DFT results

Formula; Case; Functional; Remark; Result
S–Ru pair (neutral atoms, isolated); most stable electronic state found within the spin-unrestricted approach; scalar-relativistic MP2; unlike r2SCAN's; "number of excess majority-spin electrons at a distance of 1.2 Å 0.00; number of excess majority-spin electrons at a distance of 1.6 Å 0.00"
He–Nb pair (neutral atoms, isolated); most stable electronic state found within the spin-unrestricted approach; scalar-relativistic r²SCAN; -; "number of excess majority-spin electrons at a distance of 0.07 Å 5; number of excess majority-spin electrons at a distance of 0.1 Å 5; number of excess majority-spin electrons at a distance of 0.125 Å 5; number of excess majority-spin electrons at a distance of 0.15 Å 5; number of excess majority-spin electrons at a distance of 0.2 Å 5; number of excess majority-spin electrons at a distance of 0.25 Å 5"
O–Rh pair (neutral atoms, isolated); most stable electronic state found within the spin-unrestricted approach; scalar-relativistic r²SCAN; -; "number of excess majority-spin electrons at a distance of 1 Å 1; number of excess majority-spin electrons at a distance of 1.1 Å 3; number of excess majority-spin electrons at a distance of 1.2 Å 3; number of excess majority-spin electrons at a distance of 1.3 Å 3; number of excess majority-spin electrons at a distance of 1.4 Å 3; number of excess majority-spin electrons at a distance of 1.5 Å 3"
Sb–Re pair (neutral atoms, isolated); most stable electronic state found within the spin-unrestricted approach; scalar-relativistic CCSD(T); unlike r2SCAN's; "number of excess majority-spin electrons at a distance of 0.45 Å 2; number of excess majority-spin electrons at a distance of 1.8 Å 2"
Zn–Tl pair (neutral atoms, isolated); most stable electronic state found within the spin-unrestricted approach; scalar-relativistic r²SCAN; -; "number of excess majority-spin electrons at a distance of 1.5 Å 1; number of excess majority-spin electrons at a distance of 1.6 Å 1; number of excess majority-spin electrons at a distance of 1.8 Å 1; number of excess majority-spin electrons at a distance of 2 Å 1; number of excess majority-spin electrons at a distance of 2.2 Å 1; number of excess majority-spin electrons at a distance of 2.4 Å 1"
an isolated pair of neutral Ge and Ta atoms; lowest electronic state found, spin-unrestricted; scalar-relativistic r²SCAN; -; "number of excess majority-spin electrons at a distance of 0.8 Å 1; number of excess majority-spin electrons at a distance of 0.9 Å 1; number of excess majority-spin electrons at a distance of 1 Å 3; number of excess majority-spin electrons at a distance of 1.1 Å 3; number of excess majority-spin electrons at a distance of 1.2 Å 3; number of excess majority-spin electrons at a distance of 1.3 Å 3"
Ti–Re pair (neutral atoms, isolated); most stable electronic state found within the spin-unrestricted approach; scalar-relativistic LDA; unlike r2SCAN's; number of excess majority-spin electrons at a distance of 0.35 Å 1
an isolated pair of neutral La and Ta atoms; lowest electronic state found, spin-unrestricted; scalar-relativistic CCSD(T); unlike r2SCAN's; "number of excess majority-spin electrons at a distance of 1.5 Å 2; number of excess majority-spin electrons at a distance of 1.6 Å 2; number of excess majority-spin electrons at a distance of 1.8 Å 2"
Al–Zr pair (neutral atoms, isolated); most stable electronic state found within the spin-unrestricted approach; scalar-relativistic r²SCAN; -; "number of excess majority-spin electrons at a distance of 0.2 Å 3; number of excess majority-spin electrons at a distance of 0.25 Å 1; number of excess majority-spin electrons at a distance of 0.3 Å 1; number of excess majority-spin electrons at a distance of 0.35 Å 1; number of excess majority-spin electrons at a distance of 0.4 Å 1; number of excess majority-spin electrons at a distance of 0.45 Å 1"
N–Rh pair (neutral atoms, isolated); most stable electronic state found within the spin-unrestricted approach; scalar-relativistic PBE0; unlike r2SCAN's; number of excess majority-spin electrons at a distance of 0.6 Å 0.00
Sc–Cs pair (neutral atoms, isolated); most stable electronic state found within the spin-unrestricted approach; scalar-relativistic r²SCAN; spin-contaminated, so the true ground state's may differ; "number of excess majority-spin electrons at a distance of 0.35 Å 0.00; number of excess majority-spin electrons at a distance of 1.5 Å 2"
V–In pair (neutral atoms, isolated); most stable electronic state found within the spin-unrestricted approach; scalar-relativistic r²SCAN; spin-contaminated, so the true ground state's may differ; "number of excess majority-spin electrons at a distance of 1.3 Å 4; number of excess majority-spin electrons at a distance of 1.4 Å 4; number of excess majority-spin electrons at a distance of 1.5 Å 4; number of excess majority-spin electrons at a distance of 1.6 Å 4"
an isolated pair of neutral Co and Kr atoms; lowest electronic state found, spin-unrestricted; scalar-relativistic r²SCAN; spin-contaminated, so the true ground state's may differ; number of excess majority-spin electrons at a distance of 1.8 Å 1
He–Ta pair (neutral atoms, isolated); most stable electronic state found within the spin-unrestricted approach; scalar-relativistic MP2; unlike r2SCAN's; "number of excess majority-spin electrons at a distance of 0.4 Å 3; number of excess majority-spin electrons at a distance of 0.7 Å 1; number of excess majority-spin electrons at a distance of 0.8 Å 1; number of excess majority-spin electrons at a distance of 1.6 Å 3; number of excess majority-spin electrons at a distance of 1.8 Å 3"
an isolated pair of neutral Ar and Ti atoms; lowest electronic state found, spin-unrestricted; scalar-relativistic r²SCAN; -; "number of excess majority-spin electrons at a distance of 0.5 Å 2; number of excess majority-spin electrons at a distance of 0.6 Å 2; number of excess majority-spin electrons at a distance of 0.7 Å 2; number of excess majority-spin electrons at a distance of 0.8 Å 4; number of excess majority-spin electrons at a distance of 0.9 Å 4; number of excess majority-spin electrons at a distance of 1 Å 4"
Se–Hg pair (neutral atoms, isolated); most stable electronic state found within the spin-unrestricted approach; scalar-relativistic r²SCAN; -; "number of excess majority-spin electrons at a distance of 1.8 Å 0.00; number of excess majority-spin electrons at a distance of 2 Å 0.00; number of excess majority-spin electrons at a distance of 2.2 Å 0.00; number of excess majority-spin electrons at a distance of 2.4 Å 2"